First-principles data

Crystal & Symmetry & Functional & Result \\
\hline
LaFeSi3 & I4mm & DFT-r2SCAN & density 5.47 g/cm³; energy above competing phases 70 meV/atom; cohesive energy 4.99 eV/atom; states at Fermi level 0.45 per eV per atom \\
MgSn3Sb4 & Pm-3m & DFT-r2SCAN & density 6.37 g/cm³; energy above competing phases 104 meV/atom; cohesive energy 2.73 eV/atom; states at Fermi level 0.60 per eV per atom \\
Sn2O3 & R-3 & r2SCAN+rVV10 & density 5.64 g/cm³; energy above competing phases 85 meV/atom; cohesive energy 4.77 eV/atom \\
Li2Zr3N4 & P-3m1 & DFT-r2SCAN & density 5.66 g/cm³; energy above competing phases 159 meV/atom; cohesive energy 5.81 eV/atom; states at Fermi level 0.18 per eV per atom \\